Simulation summary

According to HSE, the (110) surface of CaInAs (P4/nmm) (11.7 Å film) (remark: doubtful: it includes the strain energy of another functional's geometry) has a specific surface energy of 0.39 J/m².
At the rVV10 level, HfPt2S3Se3 (Cm) (remark: without LO-TO splitting) shows a maximum zone-center phonon frequency (no LO-TO splitting) of 320 cm⁻¹.
At the HSE level, Zn substituting for Al (site 7 of 8) in Al8PAs3Sb4 (Pm) (1 in 16) (remark: doubtful) shows a ΔE_sub of 0.85 eV.
According to r²SCAN, InGa2P2Sb (Cm) has a calculated lowest direct band-gap energy E_dir of 0.811 eV.
According to AM05, the neutral V_Y defect in Y2Sc4InN7 (C2/m) (42-atom supercell, referenced to the pure elements) (remark: doubtful: it includes the strain energy of another functional's geometry) has a formation energy E_f of 8.82 eV.
At the HSE level, the (11-20) facet of Ni2AgIn2 (P3m1) (4.3 Å thick layer) (remark: doubtful) shows an electronic DOS in a window of about ±0.2 eV centered on the Fermi energy of 0.468 states/eV per atom.
According to MGGAC, a sheet of CaMgP2Se6 (R3) (N = 4 layers) has an ionization potential (IP) of 6.91 eV.
According to HSE, the Be_Mg defect (site 1 of 2) in MgBiO3 (R3) (1 out of 8) has a calculated maximum gap around the Fermi energy of 1.928 eV and a calculated electronic gap between occupied and empty levels of 1.928 eV.
At the HSE level, Ti3InN2 (P63/mmc) shows an electronic DOS in a window of about ±0.4 eV centered on the Fermi energy of 0.420 states/eV per atom.
At the mBEEF level, the Cd_Pd defect (site 2 of 3) in Ca4Pd3Sb8 (P-4m2) (1 out of 6) shows an electronic DOS in a window of about ±0.4 eV centered on the Fermi energy of 0.603 states/eV per atom.
At the EV93 level, the (001) surface of Mg2Pd3Zn4 (C2/m) (15.0 Å film) shows an electronic DOS in a window of about ±0.2 eV centered on the Fermi energy of 0.323 states/eV per atom.
At the LDA level, the (001) surface of SnO2 (Fd-3m) (4.5 Å film) shows an ionization potential (IP) of 6.54 eV. Experimentally, SnO2 (P42/mnm) has an ionisation energy of 7.9 eV.
At the GGA-PBEsol level, the (11-20) facet of FeCo3Ni4 (R3m) (6.1 Å thick layer) shows a magnetic moment of 1.35 μB/atom.
According to r²SCAN, the neutral V_Ir defect (site 2 of 3) in La2Ir4CoAs3 (P-4m2) (30-atom supercell) has an electronic DOS in a window of about ±0.4 eV centered on the Fermi energy of 0.482 states/eV per atom, a spin polarisation near the Fermi level of -12.36 %, a cell spin magnetic moment of 7.424 μB and a largest atomic spin magnetic moment of 2.144 μB.
According to r²SCAN, the neutral In_As defect (next to 1 Al and 3 In) in In7AlP4As4 (Cmm2) (32-atom supercell) has a mean outward displacement of first-shell atoms from the defect site of 0.141 Å and a max. displacement of host atoms of 0.263 Å.
According to r²SCAN, the (11-20) facet of TiNb3CN3 (R3m) (7.7 Å thick layer) has a work function Φ of 3.50 eV.